triclinic In1 P1 S3 Se1 (P1) / PET-OMat-S (machine-learned potential) / lowest ω_opt(Γ) (< 0 if imaginary): 51.19 cm-1